Computed values

DFT (PBE) gives ordered Ga<sub>0.4</sub>Al<sub>0.6</sub>P (I-4m2, #119) (at 6 GPa) a frequency of the lowest Γ-point optical mode (negative values denote imaginary frequencies) of 78.32 1/cm, an orientationally averaged electronic relative permittivity ε<sub>r</sub>,∞ of 8.861 and a n<sub>∞</sub> (orientational average) of 2.977.
PBE+U predicts that MnCo<sub>3</sub>SiO<sub>7</sub> (P6<sub>3</sub>, #173) has an E<sub>f</sub> of -1.91 eV per atom.
DFT (PBE) predicts that Mn<sub>3</sub>ZnTe<sub>4</sub> (P-3m1, #164) (on the lattice of CdMn3Te4) has an electronic density of states near the Fermi level (within about 0.2 eV) of 0.623 states/eV per atom, a spin polarisation of the electronic states near the Fermi level of 3.35 % and a max. atomic spin moment m<sub>s</sub> of 3.923 μB.
PET-OMat-S (machine-learned potential) predicts that TaVS5 (I4mm) has a V/N of 32.1 Å³ per atom.